First-principles data

GaBPSb in No. 156, +3% biaxial strain parallel to (0001) / PBEsol (remark: without LO-TO splitting) / ω_max(Γ): 651 1/cm